formula  case  functional  remark  mean bond length ⟨r⟩ of the stretching bonds [angstrom]
α-cristobalite SiO2(101) with 4.9 NH2 per nm²  band of the Si-N stretch of NH2 bonded to Si (mixed with the motion of the slab's own bonds; 7 modes per cell) at the reacting site before the step N-H* + HfCl4 → N-HfCl3* + HCl, 1.6 nm² cell  rev-vdW-DF2  one of several forms of this termination  1.719